CaPbI4 (P2/m) was studied in hybrid DFT (HSE06) (remark: doubtful: it includes the strain energy of another functional's geometry), where its energy of mixing from PbI2 and CaI2 in the P-3m1 structure equals -1.669 meV/atom.